{"formula": "nitrogen-on-oxygen substitutional defect in amorphous indium-gallium-zinc oxide (In:Ga:Zn molar ratio of 2:2:1)", "case": "3-fold O site, pre-defect bonds to In of 2.04/2.06/2.07 Å", "xc": "HISS", "remark": "a learned potential made the glass; not checked against measurements, and a related check on crystals missed; a single hole may be bound too weakly; one site in one model", "(0/+) charge transition level below the CBM [eV]": 1.50, "(-/0) charge transition level below the CBM [eV]": 1.39, "(0/+) charge transition level above the VBM [eV]": 1.84, "(-/0) charge transition level above the VBM [eV]": 1.95}
{"formula": "diamond-cubic Ge", "sg": "Fd-3m", "case": "Mn on Ge's site, net spin 4 μB at charge -1 and 5 μB at charge -2", "xc": "HISS", "remark": "such values missed their lab check", "photoluminescence linewidth at 0 K for recombination of a conduction-band electron with the defect in charge state -1 [eV]": 0.08, "spectral width of the emission at T = 0 K (h⁺ capture, initial q = -2) [eV]": 0.06}